First-principles data

## niobium molybdenum nitride (NbMoN) [P4/nmm], biaxially strained by +2% in the (001) plane
vdW-DF3-opt2 results
density of states within about 0.2 eV of the Fermi level: 0.350 states/eV per atom
energy relative to the unstrained cell: 18.91 meV/atom
mean in-plane stress, positive in tension: 11.74 GPa